{"formula": "YZr2TaO8", "sg": "P2/c, no. 13", "xc": "r²SCAN", "theoretical band gap [eV]": 3.58}
{"formula": "BeSi2C2", "sg": "R3m, no. 160", "xc": "HSE", "theoretical least direct gap [eV]": 1.85}
{"formula": "Cu3As", "sg": "P63/mmc, no. 194", "xc": "r²SCAN", "bulk modulus [GPa]": 134}
{"formula": "Zr2N", "sg": "P42/mnm", "case": "(211) surface", "xc": "r²SCAN", "work function [eV]": 3.15}
{"formula": "SrThAsP", "sg": "I41md", "case": "(100) surface", "xc": "r2SCAN+rVV10", "surface energy [J/m²]": 0.75}
{"formula": "delafossite CuInO2", "sg": "R-3m", "case": "carriers: electrons", "xc": "a thermal average over PBEsol's bands (fitted to HSE06's)", "electrons' conductivity mass on HSE06's bands [mₑ]": 0.468}
{"formula": "TaC", "sg": "P63/mmc", "case": "(10-12) surface", "xc": "GGA-PBEsol", "surface energy [J/m²]": 3.32, "measured": "TaC (phase not stated): mean surface energy = 1.29 J/m² (1373 K)"}
{"formula": "La5Zn2O2", "sg": "Ima2, no. 46", "xc": "r2SCAN+rVV10", "shear modulus [GPa]": 18, "Young's modulus [GPa]": 49}
{"formula": "Sc5Zr2TiN8", "sg": "I4/mmm, no. 139", "xc": "r²SCAN", "bulk modulus [GPa]": 237}
{"formula": "AlBS3", "sg": "Cmc21", "xc": "HSE06+D3", "net magnetic moment [μB per atom]": 0.00}
{"formula": "LiCuCr4Te8", "sg": "F-43m, no. 216", "xc": "r²SCAN", "largest atomic moment [μB]": 3.10, "magnetisation [T]": 0.35, "size of the spin polarisation at Fermi level [%]": 35, "lead of parallel spins over the best other order [meV per magnetic atom]": 26}
{"formula": "Bi4Ti3O12", "sg": "I-43d, no. 220", "xc": "r2SCAN+U", "shear modulus [GPa]": 31, "Young's modulus [GPa]": 74}